DFT results

DFT (PBEsol) predicts that ZrTi2O6 in Cm (at 5 GPa) (remark: without LO-TO splitting) has a highest-frequency Γ mode without LO–TO splitting of 812 cm⁻¹. PET-MAD-S 1.6 (machine-learned potential) gives PS2Sc in Cm, no. 8 (remark: without LO-TO splitting) a highest-frequency Γ mode without LO–TO splitting of 455 cm⁻¹. PET-MAD-S 1.6 (machine-learned potential) gives Zr6WPt in I4/mmm (-2.4% uniaxial strain along [110]) (remark: without LO-TO splitting) a highest-frequency Γ mode without LO–TO splitting of 202 cm⁻¹. PET-MAD-S 1.6 (machine-learned potential) gives La2Al2Te in R-3m (remark: without LO-TO splitting) a highest-frequency Γ mode without LO–TO splitting of 340 cm⁻¹. SevenNet-0+D3(BJ) (machine-learned potential) predicts that ordered Ag2AuTa0.5Nb0.5S4 in P-4m2, no. 115 ((001) in-plane biaxial strain of -3%, no out-of-plane cell relaxation) (remark: without LO-TO splitting) has a highest-frequency Γ mode without LO–TO splitting of 367 cm⁻¹. PET-OMat-S (machine-learned potential) gives NiV5 in Cmmm, no. 65 (pressure: 1.5 GPa) (remark: without LO-TO splitting) a highest-frequency Γ mode without LO–TO splitting of 295 cm⁻¹. DFT (r2SCAN) predicts that KHBr2 in C2/c (on the lattice of KHI2) (remark: without LO-TO splitting) has a highest-frequency Γ mode without LO–TO splitting of 981 cm⁻¹. DFT (PBEsol) predicts that AlO2SSb in P4mm, no. 99 (remark: without LO-TO splitting) has a highest-frequency Γ mode without LO–TO splitting of 603 cm⁻¹. DFT (PBEsol) gives AlF5KRb in Pmmm, no. 47 (remark: without LO-TO splitting) a highest-frequency Γ mode without LO–TO splitting of 620 cm⁻¹. DFT (PBEsol) gives MoTi2Zr in P4/mmm, no. 123 (remark: without LO-TO splitting) a highest-frequency Γ mode without LO–TO splitting of 258 cm⁻¹. SevenNet-l3i5 (machine-learned potential) gives ordered AlP0.25As0.25Sb0.5 in P-4m2, no. 115 (remark: without LO-TO splitting) a highest-frequency Γ mode without LO–TO splitting of 368 cm⁻¹. DFT (PBEsol) predicts that Ca2Zn3CdSe4Te2 in P1 (remark: without LO-TO splitting) has a highest-frequency Γ mode without LO–TO splitting of 234 cm⁻¹.